First-principles data

At the r2SCAN meta-GGA level, IrNi₂PtSc₂ (C2/m) (remark: doubtful: the cell and its end members may not have kept one structure) shows an alloy formation enthalpy from the R3̄m parent compounds Sc₂IrNi₃ and Sc₂IrPt₃ of -61.48 meV/atom.